First-principles data

Formula, Symmetry, Case, Theory, Remark, Substitution energy E_sub [eV]
ZnSnSi2O7, C2, "Ge substituting for Si, 1 in 6", r²SCAN+rVV10, doubtful: it includes the strain energy of another functional's geometry, 3.67
strontium lead niobium oxide (SrPbNb₂O₆), "P4/mmm, #123", "Bi substitutional on Pb, site fraction 1/4", PBE, -, 2.04
4H-SiC, P63mc, "Al substituting for Si (site 2 of 2), 1 in 16", LAK, doubtful: it includes the strain energy of another functional's geometry, 1.75
kotoite (Mg₃B₂O₆), -, "Ca substitutional on Mg (site 2 of 2), site fraction 1/12", vdW-DF, doubtful: it includes the strain energy of another functional's geometry, -0.27
cadmium zinc sulfide (CdZnS₂), "P-4m2, #115", "Al substitutional on Cd, site fraction 1/8", PBE, -, 0.05
indium gallium aluminum nitride (InGaAl₂N₄), "Cm, #8", "Ge substitutional on Al (site 2 of 4), site fraction 1/8", r2SCAN, -, 4.34
In-Sn compound InSn, "Pm-3m, #221", "Ge substitutional on In, site fraction 1/16", LDA, doubtful: it includes the strain energy of another functional's geometry, 0.19
C4 Ge1 Si3 Sn2, "P3m1, #156", "B substitutional on C (next to 3 Si and 1 Sn), site fraction 1/16", PBE+D3, doubtful: it includes the strain energy of another functional's geometry, -1.49
zirconium titanium hydride (ZrTi₂H₃), "Pm, #6", "Mo substitutional on Ti (site 2 of 2), site fraction 1/8", PBE, -, 0.58
strontium hafnium titanium oxide (Sr₂HfTiO₆), "I4/m, #87", "Pb substitutional on Sr, site fraction 1/6", PBE, -, 4.19
silver (Ag), -, "Pt substitutional, site fraction 1/27", r²SCAN+rVV10, doubtful, -0.32
Bi3 Sb1 Se3 Te3, "P1, #1", "Pb substitutional on Bi (site 1 of 3), site fraction 1/9", r²SCAN+D3(BJ), doubtful, 0.03
YSc3InN5, R3m, "O substituting for N (site 4 of 5), 1 in 15", PBEsol, -, -3.01
Sb2 Si1 Zn1, "R3m, #160", "Al substitutional on Si, site fraction 1/13", r2SCAN, doubtful: it includes the strain energy of another functional's geometry, -1.04
gallium aluminum oxide (GaAl₃O₆), "R3, #146", "Si substitutional on Al (site 1 of 3), site fraction 1/12", SevenNet-0+D3(BJ) (machine-learned potential), -, 2.17
CsAgF3, I4/mcm, "Rb substituting for Cs, 1 in 6", r2SCAN, -, 0.08
scandium tantalate (ScTaO₄), "I-4m2, #119", "Cl substitutional on O (next to 1 Sc and 2 Ta), site fraction 1/20", revPBE, doubtful: it includes the strain energy of another functional's geometry, 3.66
Ni-In compound NiIn₂, "I4/mcm, #140", "Pt substitutional on Ni, site fraction 1/8", PET-OMat-S (machine-learned potential), -, -0.74
Ge6 Si1, "P-1, #2", "Bi substitutional on Ge (site 1 of 6), site fraction 1/24", PBE, doubtful, 1.08
As1 Ca2 Rb2 Sb1, "P4mm, #99", "Sr substitutional on Rb (next to 4 As, 4 Ca, 4 Rb and 2 Sb), (001)-oriented, in-plane biaxial strain of +1.5%, 1 of 8 sites doped", PET-OMat-S (machine-learned potential), -, 0.36
TiTaSi4, F222, "Zr substituting for Ti, 1 in 6", r²SCAN+D3(BJ)-ATM, doubtful: it includes the strain energy of another functional's geometry, 0.23
indium copper oxide (InCu₃O₂), "R-3m, #166", "P substitutional on O, site fraction 1/8", PBE, doubtful, 1.89
C15 CaPt2, Fd-3m, "Zn substituting for Pt, 1 in 16", r2SCAN, -, 0.38
monoclinic hafnia, -, "P substitutional on O (3-fold site), site fraction 1/16", PBE, doubtful, 7.95